[Ge(H2PO4)2(OH)2(H2O)](aq), trigonal bipyramidal, singlet, ligand bound by 2 phosphoryl O, protonated at phosphoryl O ×4; ligand, in any protonation state: phosphate by ωB97M-V/SMD//B3LYP-D4 with no outer waters -> HOMO energy -11.050 eV, LUMO energy (may be a diffuse state) 0.420 eV, continuum solvation energy -161.5 kJ/mol, dipole moment 13.52 D
InGaZnO4 quenched into the amorphous state at 270 K ps⁻¹, O atom (neighbours Ga at 1.90 Å (which has 5 O), Ga at 2.00 Å (5 O), In at 2.16 Å (4 O); 3.54 Å from the defect) at an O vacancy holding one H (charge 0; as H on metal; the missing O was bonded to 2 In and 1 Ga; nearest metals In at 2.0 Å, Zn at 2.2 Å, Zn at 2.6 Å, Zn at 2.7 Å and Ga at 2.9 Å) by LAK on r²SCAN geometries (remark: not checked against measurements; a learned potential made the glass; it may ionize in a larger cell) -> isotropic ¹⁷O hyperfine coupling -68.4 MHz, principal ¹⁷O hyperfine value (smallest in size) -57.9 MHz, principal ¹⁷O hyperfine value (middle in size) -58.0 MHz, principal ¹⁷O hyperfine value (largest in size) -89.3 MHz
aqueous cleavage of the Si-Si bond of SiH3-SiH3 (a cluster model of silicon) by water, direct mechanism in pure water, no adduct, 3 extra explicit H2O by ωB97M-V/SMD//B3LYP-D4 (remark: this method missed its lab check; in ωB97M-V/SMD it lies below a neighboring minimum, so is no barrier from that side) -> Gibbs energy of the second transition state relative to the separated reactants (2 H transfers, 25 °C) 106.4 kJ/mol
w-InN, arsenic atom occupying an indium lattice site by r²SCAN with HSE06 band edges + a hydrogenic model with r²SCAN's band mass (remark: an unsure finite-size correction; this method missed its lab check) -> transition level above valence band (+2/+1) 0.66 eV, transition level below conduction band (+2/+1) 0.02 eV, transition level above valence band (+1/0) 0.67 eV, transition level below conduction band (+1/0) 0.01 eV
amorphous HfO2 with 6.7 OH per nm², reaction BuCCH → C6H9* + H* (by C-H scission; BuCCH = 1-hexyne), 1.19 nm² cell by r²SCAN+rVV10 (remark: one patch of a glass that a learned potential made) -> Bader charge of the reacting Hf atom at the transition state 2.71 e, Bader charge of the reacting O atom at the transition state -1.25 e, Bader charge of the reacting C atom at the transition state -0.13 e, Bader charge of the reacting H atom at the transition state 0.52 e
an isolated pair of neutral Br and Ag atoms, lowest electronic state found, positive if the Ag end is positive by scalar-relativistic r²SCAN -> dipole moment (0.3 Å apart) -2.19 D, dipole moment (0.35 Å apart) 1.35 D, dipole moment (0.4 Å apart) -1.96 D, dipole moment (0.45 Å apart) 1.21 D, dipole moment (0.5 Å apart) 1.28 D, dipole moment (0.6 Å apart) -0.57 D
fivefold site on the (01-12) surface of GaF3, reaction Ga* + 3 F* + 3 CH4(g) → Ga vacancy + Ga(CH3)3(g) + 3 HF(g) at a top Ga atom (originally bonded to 5 F), 2.01 nm² surface cell by ωB97M-V//r²SCAN+rVV10 (remark: r2SCAN+rVV10 missed its lab check on which materials etch) -> overall reaction energy per atom removed 7.36 eV
reaction of adsorbed Zn(C2H5) with adsorbed H to form adsorbed Zn and adsorbed C2H6 on Ru(0001) by harmonic transition-state theory on RPBE//rev-vdW-DF2 -> log10 of the forward rate constant in s⁻¹ (200 °C, per site at unit coverages) -3.6, log10 of the forward rate constant in s⁻¹ (300 °C, per site at unit coverages) -0.8, log10 of the forward rate constant in s⁻¹ (400 °C, per site at unit coverages) 1.2, log10 of the backward rate constant in s⁻¹ (300 °C, per site at unit coverages) 0.2
clean α-Al2O3(0001) surface, I atom (bonded to Hf, and to Al of the surface; one of 3 alike) of intact adsorbed HfI4, surface concentration Γ = 0.73 nm⁻² by PBEsol ΔSCF on r²SCAN+rVV10 geometries (remark: not checked against measurements; at best metastable, as a reacted form is lower) -> core-level I 3d5/2 binding-energy shift (relative to I bonded to Hf in gaseous HfI4) -1.37 eV
exchange reaction GeCl4(g) + SiH(CH3)3(g) → GeHCl3(g) + SiCl(CH3)3(g) by PW6B95-D3(BJ)//ωB97X-D3(BJ) (remark: not checked against measurements) -> reaction enthalpy at 298 K -54.7 kJ/mol
amorphous Si3N4 with 4.3 NH2 and 4.3 NH per 100 Å² of surface, bis(ethylcyclopentadienyl)ruthenium adsorbed on a full inhibitor layer of pivalic acid (bound by tBuCOOH + NH2* → C5H9O2* + NH3; 3.4 per nm²), 1.16 nm² surface unit cell, gas-phase pressure of 10 Pa by transition-state theory on HSE06-D3(BJ)//r²SCAN+rVV10 (remark: not checked against measurements; one patch of a glass that a learned potential made; the slab has a lower form; with estimated vibrations) -> log10 of the equilibrium fractional coverage by the intact molecule, ignoring reactions (250 °C) -9.1
rutile SnO2 [P42/mnm], Ag on Sn's site, in its lowest form at each charge by DD-r²SCAN (remark: not checked against measurements) -> relaxation volume (charge -1, Fermi level at the valence band top) 3.5 Å³, relaxation volume (charge -1, Fermi level at the conduction band bottom) -5.1 Å³
organosilicate glass (SiCOH) with CH3/Si = 2/3 (Si27C18O45H54 model), reaction Si-CH3 + HCl → Si-Cl + CH4 of one molecule with one Si-CH3 bond, scission of a representative 1.85 Å bond, with 3 O and 1 C around the attacked silicon and 3 H and 1 Si around the leaving carbon, whose other bonds lie 108°, 112° and 113° from it by PBE0-D3(BJ) on r²SCAN+rVV10 geometries (remark: the same calculation in r2SCAN+rVV10 missed its lab check on reaction energies; the glass is a bond-switching model) -> reaction energy (from the free gas and the empty glass, with the by-product removed to the gas, negative if favourable) -1.03 eV
N vacancy with added H near the interface of pseudomorphic Al0.25Ga0.75N on GaN(0001), 1.6 Å deep in GaN, interface 1, Ga-face (0001) GaN/Al0.25Ga0.75N by DFT-r2SCAN (remark: one site in one model; not checked against measurements) -> binding energy (positive if bound) relative to interstitial H 5.3 Å into the GaN (Fermi level at the CBM of GaN) 1.98 eV
clean W(110) surface, reaction HfCp2Me2 → Hf(C5H5)2Me* + Me* (HfCp2Me2 = bis(cyclopentadienyl)dimethylhafnium) at a full inhibitor layer of butanal (bound by butanal → C4H7O* + ½ H2; 4.0 per nm²), less one molecule per cell,, 1.48 nm² supercell by rev-vdW-DF2//r²SCAN+rVV10 (remark: not checked against measurements; other bonds change too; the inhibitors move aside, over an unknown barrier) -> reaction energy (from the separated reactants to the adsorbed products) -1.60 eV
gas-phase reaction MoOF4 → MoOF3 + F by ωB97M-V//PBE0-D3(BJ) -> reaction enthalpy at 298 K 416.6 kJ/mol